Task: estimate the MEAM (force field) result for Pt2Mo (Immm, orthorhombic) (-0.8% (100) biaxial strain).
Answer: lowest optical phonon at the zone centre (negative if imaginary) 88.60 cm⁻¹

Task: estimate the r2SCAN+D3(BJ) result for CdSr2S3 (Immm, orthorhombic).
Answer: theoretical smallest direct gap 2.677 eV

Q: What does DFT-PBEsol give for ordered Hg0.25Mg0.75S0.25Te0.75 (P3m1, trigonal)?
A: The elastic constant C13 is 29.73 GPa, the elastic constant C33 is 59.87 GPa, the elastic constant C44 is 10.99 GPa, the Poisson's ratio (Hill average) is 0.361, the longitudinal speed of sound in a polycrystal is 3.493 km/s and the transverse speed of sound in a polycrystal is 1.628 km/s.

Task: estimate the LDA+U result for zinc blende ZnS (F-43m, cubic) (-2% (110) biaxial strain).
Answer: theoretical smallest direct gap 2.916 eV
Measurements on unstrained ZnS (cubic, F-43m) find a band gap of 3.8 eV (single crystal).

Q: What does r2SCAN+rVV10 give for SnNi5 (Cmmm, orthorhombic)?
A: The net magnetic moment is 0.33 μB per atom.

Q: What does DFT-r2SCAN give for YAg2RbCl6 (R-3, rhombohedral) (same cell size and shape as KAg2YCl6) (remark: without LO-TO splitting)?
A: The highest zone-center phonon frequency is 260 cm⁻¹.

Q: What does optB86b-vdW give for Cu4BaAs2 (Cmmm, orthorhombic) (pressurized to 15 GPa)?
A: The theoretical band gap is 0.00 eV.

Q: What does DFT-r2SCAN give for Sn4Se3Te (R-3m) (-0.75% biaxial strain in the (0001) plane)?
A: The volume is 28.2 Å³ per atom.

Q: What does DFT-r2SCAN give for zinc blende Si0.5Ge0.5 (F-43m, cubic) (+2% (110) biaxial strain)?
A: The density is 3.803 g/cm³, the mean distance to the nearest neighbour is 2.415 Å, the shortest distance from Ge to its first shell of neighbours is 2.415 Å, the longest distance from Ge to its first shell of neighbours is 2.439 Å and the strain normal to the (110) plane is -0.756 %.

Q: What does PET-OMat-S+D3(BJ) (machine-learned potential) give for GeBiTe2Se (C2) (+0.5% biaxial strain in the (001) plane)?
A: The lowest optical phonon at the zone centre (negative if imaginary) is 19.92 cm⁻¹.

Task: estimate the DFT-PBEsol result for PtHfSr (P4/nmm, tetragonal).
Answer: formation energy -0.70 eV per atom

Task: estimate the DFT-PBEsol result for ordered Al0.5Ga0.5P0.5Sb0.5 (Cc, monoclinic) (remark: doubtful).
Answer: mean electronic relative permittivity 12.21 and long-wavelength refractive index (mean over directions) 3.494

Q: What does DFT-PBEsol give for PdCoGe2Si2 (R-3m, rhombohedral) (remark: without LO-TO splitting)?
A: The highest zone-center phonon frequency is 316 cm⁻¹.

Q: What does PET-OMat-S (machine-learned potential) give for NiMoO3 (R-3) (+1% biaxial strain in the (0001) plane) (remark: doubtful: it relaxed to a cell whose proportions differ from the given one's by over 8%)?
A: The volume is 11.3 Å³ per atom.

Task: estimate the DFT-PBEsol result for ZnPdY2O6 (R-3, rhombohedral).
Answer: hole mass (harmonic mean over directions) 1.605 m_e, shear modulus (Hill average) 41.93 GPa, Young's modulus (Hill average) 112.5 GPa, elastic constant C11 255.1 GPa and elastic constant C12 152.2 GPa

Q: What does HSEsol give for PdSrH4 (Immm, orthorhombic)?
A: The bulk modulus is 40 GPa.